formula  space group  system  theory  remark  result
adsorbate-free Co(0001)  -  C atom (in C6H18N3Si; bonded to 3 H and N; one of 6 alike) of reacted SiH(NMe2)3 (split into C6H18N3Si (on Co) and H (on Co)), adsorbed at a surface density of 1.19 × 10¹⁴ per cm²  r2SCAN+rVV10  other products may be lower  shortest C-H bond distance 1.09 Å; longest C–H bond 1.10 Å; bonded C–N distance 1.45 Å; Δz above the uppermost heavy atom of the adsorbate-free surface 4.8 Å
gaseous Mo(CO)2(PH3)  -  name: dicarbonyl(phosphine)molybdenum  ωB97M-V//ωB97X-D3(BJ)  not checked against measurements  vertical ionisation energy (VIE) 7.21 eV; vertical electron affinity 0.76 eV; adiabatic EA 0.81 eV; vertical detachment energy (VDE) of the anion 0.85 eV
Pca2_1 HfO2:(Al,Sc) with 6.25% Al and 6.25% Sc on the cation sublattice and 3.12% charge-compensating V_O on the O sublattice  -  fully relaxed Hf28Al2Sc2O62 supercell, one special quasi-random structure  r2SCAN+rVV10  not checked against measurements; uncertain, as one strain is very soft  B_VRH 191 GPa; polycrystalline shear modulus in the Hill approximation 74 GPa
ferroelectric LiNbO3  R3c  Mo_Nb defect  DD-RSH-CAM  -  closest molybdenum–oxygen distance, charge state -2 2.07 Å; off-center displacement of Mo (charge state -2) 0.16 Å
P substituting for Si at the coherent interface of C54 TiSi2(001) with O-terminated α-quartz SiO2(0001)  -  substituting for Si 1.3 Å from the interface plane, one solute atom per 0.59 nm², matched at 1:1 surface cells, rotated by 0.1°, SiO2 strained by -2.9% and -3.4%, with a the shortest axis and c the longest  r²SCAN  not checked against measurements; an idealized interface, with no sites tried inside the SiO2  solute segregation energy, referenced to a substitutional site in bulk TiSi2 (negative values favour segregation) 0.04 eV
the gas-phase dissociative ionization e⁻ + TiOBr → TiO + Br⁺ + 2 e⁻  -  -  PBE0-D3(BJ)//ωB97X-D3(BJ)  not checked against measurements  thermochemical reaction threshold ΔE(0 K) 15.68 eV
single hydrogen atom on the (0001) face of ruthenium  -  -  GGA-PBEsol  not checked against measurements  adsorption energy relative to the free atom (negative = bound) -3.140 eV
Ta_3 on hydroxylated α-Al2O3(0001) (15.3 bridging OH nm⁻²)  -  before reaction with the surface  GGA-PBEsol  the same calculation in r2SCAN+rVV10 missed its lab check; rests on an intact structure that is metastable against reacting with the surface  energy of the heaped or upright form less the flat-lying form -0.35 eV
CaAg2Ge2  I4/mmm  crystal structure from r2SCAN  r²SCAN  -  ρ₀λ product along a (constant mean free path approximation) 18.6 ×10⁻¹⁶ Ω m²; ρλ along the c axis at constant λ 11.9 ×10⁻¹⁶ Ω m²; product of bulk resistivity and electron mean free path ρ0λ (constant λ, conductivity averaged over directions) 15.7 ×10⁻¹⁶ Ω m²
Zr-site Ti in free-standing 1T-ZrSe2 single layer  -  -  HSE  the defect holds the carrier little better than the perfect sheet does; such values missed their lab check  transition level ε(+2/0) measured from the VBM -0.33 eV; transition level ε(+2/0) measured down from the CBM 1.53 eV; Fermi-level position of the +2/0 charge-state transition, with the vacuum level as zero -6.50 eV
underdense amorphous InGaZnO4 of density 5.24 g/cm³  -  In atom (neighbours O at 2.13, 2.13, 2.14, 2.15, 2.34 and 2.35 Å; nearest metal Zn at 2.97 Å; 4.88 Å from the defect) at an O vacancy (charge +1; the missing O was bonded to 2 Ga and 1 Zn; nearest metals Ga at 1.8 Å, Zn at 2.1 Å, Ga at 2.5 Å, In at 3.4 Å and In at 3.7 Å)  LAK on r2SCAN geometries  not checked against measurements; a learned potential made the glass; the isotropic part lacks core polarization; this form is never the stable one in HSE06  a_iso(¹¹⁵In) 43.2 MHz; ¹¹⁵In hyperfine interaction along the principal axis of weakest coupling 41.8 MHz; second-strongest principal hyperfine coupling to the indium-115 nucleus 41.9 MHz; ¹¹⁵In hyperfine interaction along the principal axis of strongest coupling 45.9 MHz
non-crystalline In-Ga oxide of metal composition In:Ga = 1:2  -  Ga atom (bonded to 4 O; 3.72 Å from the defect) at an O vacancy (charge 0; the missing O was bonded to 1 In and 2 Ga; nearest metals Ga at 1.4 Å, Ga at 2.0 Å, In at 2.1 Å, Ga at 3.4 Å and Ga at 3.4 Å)  r²SCAN  not checked against measurements; a learned potential made the glass; with the core hole its sign may differ  Ga 1s binding energy shift without final-state effects, relative to the Ga average in the defect-free film 0.03 eV; ΔEB(Ga 1s, initial state) with respect to the same site in the defect-free cell -0.07 eV